According to HSE, the Se$_{\mathrm{O}}$ defect in monoclinic zirconium dioxide in P2$_{1}$/c (charge +1, spin 1/2, on the O site with 3 Zr at a mean 2.09 Å, about C1 symmetry, nucleus: Zr with 6 O at 2.05 to 2.28 Å and 1 Se at 2.54 Å, 2.54 Å from the atom with the most spin) (remark: this charge is never the stable one) has a ⁹¹Zr quadrupole coupling constant C$_{Q}$ of 32.1 MHz, a η$_{EFG}$ of 0.84, a Voronoi spin population of the atom of 0.029 electrons, a s contribution to the site's PAW-sphere spin magnetisation of 0.004 electrons, an atomic p spin population ρ$_{p}$ (PAW sphere) of 0.002 electrons and a d-projected spin magnetization within the atom's PAW sphere of 0.014 electrons.